DFT results

* Na2HfPtSb2 in P-4m2, (001) surface: r2SCAN+rVV10 workfunction 2.37 eV
* SrAgSn in Pnma, (100) surface: DFT (PBE) workfunction 2.43 eV
* BaAgSb(001) surface in P4/nmm: r2SCAN+rVV10 workfunction 2.01 eV
* Ca5Au4 in P21/c, (100) surface: DFT (PBE) workfunction 3.27 eV
* Pd6P(103) surface in I4/mmm: DFT (r2SCAN) workfunction 4.77 eV
* AuCu3-type YIn3(111) surface: r2SCAN+rVV10 workfunction 4.08 eV
* ThRuB2(111) surface in Pnma: DFT (PBE) workfunction 3.26 eV
* Pt3P2(011) surface in Pccn: DFT (r2SCAN) workfunction 5.33 eV
* NbAs2 in C2/m, (40-1) surface: DFT (r2SCAN) workfunction 4.99 eV
* NiPtGe(101) surface in Pnma, no spin: DFT (r2SCAN) workfunction 4.95 eV
* Cs2NiCuAs2(010) surface in Pmc2_1: DFT (r2SCAN) workfunction 2.12 eV
* Ca3La8N9H2 in C2/m, (401) surface: r2SCAN+rVV10 workfunction 2.29 eV